Calculated properties

| crystal | space group | case | functional | remark | result | experiment |
|---|---|---|---|---|---|---|
| γ′-Ni₃Al | - | - | LDA | - | volume 11 Å³ per atom | - |
| K2Cu2TiSe4 | C222 | - | HSE06 | - | calculated band gap 2.3 eV | - |
| Lu₂CCl₂ | No. 166 | +1% [11̄00] uniaxial strain | TASK | doubtful | hole mass (harmonic mean over directions) 1.132 m_e | - |
| barium nickel oxide (BaNiO₂) | No. 152 | - | rigid-ion Morse (force field) | - | lowest optical phonon at the zone centre (negative if imaginary) 87.77 cm⁻¹ | - |
| titanium cobalt silicide (Ti₅CoSi₂) | No. 115 | - | optB86b-vdW | - | density of states within about 0.2 eV of the Fermi level 1.299 states/eV per atom | - |
| lead tin zinc sulfide (Pb₂SnZnS₄) | No. 6 | - | MS0 | doubtful: it includes the strain energy of another functional's geometry | energy of formation -0.4 eV per atom | - |
| TbTe | Fm-3m | +1% biaxial strain in the (110) plane | PBEsol | doubtful: the cells may be in different spin or electronic states, so their differences needn't come from the stated change | density of states within about 0.2 eV of the Fermi level 3.969 states/eV per atom; mean Fermi velocity 0.795 10⁵ m/s; spin polarisation near the Fermi level -90.14 %; largest spin moment on one atom 5.505 μB; energy relative to the unstrained cell -7.419 meV/atom | - |
| C4H10N4Se2 | P21/c | - | rVV10 | without LO-TO splitting | top optical phonon 3381 cm⁻¹ | - |
| Lu2Cr2C3 | C2/m | +0.8% biaxial strain in the (100) plane | PET-MAD-S 1.6 (machine-learned potential) | - | volume 13 Å³ per atom | - |
| intermetallic MgNi₂ | No. 62 | in the unit cell of MgPd₂ | LDA | - | calculated band gap 0.0 eV | - |
| intermetallic Ba₂Mg₄CoPt | No. 6 | - | PBEsol | - | volume 25 Å³ per atom | - |
| hafnium tungsten niobium carbide (HfWNbC₃) | No. 156 | - | r²SCAN | - | density of states within about 0.2 eV of the Fermi level 0.339 states/eV per atom | - |
| manganese boride (Mn₃B₄) | No. 71 | - | LDA | - | density of states within about 0.2 eV of the Fermi level 0.693 states/eV per atom; spin polarisation near the Fermi level 14.45 %; largest spin moment on one atom 1.432 μB | ordered moment 2.92 μB (orthorhombic, for Mn, 4.2 K, Mn I site) |
| PbH₃Cl | No. 36 | - | rVV10 | - | mean electron mass 0.35 electron masses | - |
| niobium germanide (Nb₅Ge) | No. 189 | - | RPA@r2SCAN | - | energy of formation 0.0 eV per atom | - |
| B2 IrAl | - | - | SCAN | doubtful | mean Fermi velocity 4.456 10⁵ m/s | - |